| crystal | symmetry | theory | bulk elastic modulus [GPa] |
|---|---|---|---|
| RbBaAuO2 | Cmcm, no. 63 | r2SCAN | 53 |
| Ni2IrSi | I4/mcm, no. 140 | r2SCAN | 260 |
| V2OsB2 | P4/mbm, no. 127 | r2SCAN | 319 |
| ThOs2Ge2 | P4/nmm, no. 129 | r2SCAN | 188 |